Calculated properties

Q: What does r2SCAN+rVV10 give for Si at an interstitial site in cristobalite-like GeSe2 [I-42d] (remark: this charge state isn't settled)?
A: The nearest-neighbor Si-Se distance (charge state +4) is 2.36 Å.

Task: estimate the r2SCAN+rVV10 result for a Si dopant on an As site in As2Se3 [C2/m] (on the 4i site with 6 Se neighbours at a mean 2.68 Å).
Answer: nearest-neighbor Si-Se distance (charge state +1) 2.42 Å and off-center distance of the Si dopant, charge state +1 0.07 Å

Q: What does r2SCAN give for a Si dopant on a Zn site in sphalerite ZnSe?
A: The nearest-neighbor Si-Se distance (charge state +2) is 2.32 Å and the off-center distance of the Si dopant, charge state +2 is 0.00 Å.